Within BEEF-vdW on rescaled rev-vdW-DF2 geometries, S_Pt in PtSi(011) (Si-terminated, site depth 1.0 Å) (indexed with b < a < c, S off-site after relaxation) (remark: the same calculation in rev-vdW-DF2 missed its lab check on pure metals) is found to have a substitution energy of S for Pt (S referenced to gas-phase H2S minus H2, Pt to solid Pt) of 0.36 eV and an impurity segregation energy, E(this site) − E(same site type 4.0 Å deep) of -2.60 eV. Within r2SCAN+rVV10 on rescaled rev-vdW-DF2 geometries, one C-for-Si substitution 4.2 Å deep in TaSi2(10-12) with Si termination (remark: the same calculation in rev-vdW-DF2 missed its lab check on pure metals) is found to have a formation energy of substitutional C at the Si site with respect to CH4(g) − 2 H2(g) and Si(s) of 4.51 eV.